- Dy3PbB [Pm-3m], gap: HSE06, wavelength: 365, period: 100, width: 30, height: 150: PBEsol, with independent particles optical constant n of the film at a wavelength of 365 nm 2.69, k_film(365 nm) 4.00
- Sr8MnGe [R3m]: DFT-r2SCAN total magnetic moment per atom 0.46 Bohr magnetons per atom
- Cr1 O6 Ta1 Ti1 [P4₂nm]: r2SCAN+U volume 10.7 Å³/atom
- Al12 Os3 Ru1 [Amm2]: DFT-HSE06 volume 17.4 Å³/atom
- Cs2 Se4 W1 [Pnma]: r2SCAN+rVV10 volume 36.1 Å³/atom
- K14 S30 Sc5 Tl1 Y10 [C2]: r2SCAN with the gap of HSE06, with independent particles k_film(193 nm) 1.16, optical constant n of the film at a wavelength of 193 nm 2.20
- Ce1 Cu1 S2 [P2₁/c]: DFT-r2SCAN κ-weighted median phonon MFP (r2SCAN, BTE, 300 K) 20.3 nm, Γ_4ph/Γ_total of heat-carrying phonons at 300 K (r2SCAN, BTE) 26.4 %
- Ba2Ta2O7 [Cmcm]: DFT-r2SCAN volume 14.8 Å³/atom
- Al1 As3 In2 [I-4m2]: HSEsol (remark: without LO-TO splitting) top zone-centre optical mode 357 cm-1
- Mo1 O8 Ti2 Zn1 [P2/c]: r2SCANh total magnetic moment per atom 0.00 Bohr magnetons per atom
- Ca1 Sb2 Te4 [R-3m], (0001) slab: r2SCAN+rVV10 specific surface energy 0.15 J/m²
- Ti4SiC3 [R-3m]: anisotropic Eliashberg theory in r2SCAN T_c (anisotropic Eliashberg, r2SCAN) 0.0 K